Calculated properties

With r2SCAN (CP2K, on a learned potential's structure), we obtain for a Cu Σ3(111) grain boundary with a vacancy at the loose site and substitutional S at the tight site (4-fold supercell) a specific grain boundary resistance of 0.7396 fΩ m². Calculations on a Σ13(320) grain boundary in molybdenum with sulfur replacing the host atom at the compressed site with LDA (SIESTA, on a learned potential's structure, single-ζ, mesh ang: 28, reach ang: 12, transmission mesh ang: 130) yield a specific grain boundary resistance of 0.7816 fΩ m². With r2SCAN (CP2K, on a learned potential's structure), we obtain for the Mo Σ3(111) grain boundary a specific grain boundary resistance of 0.7194 fΩ m².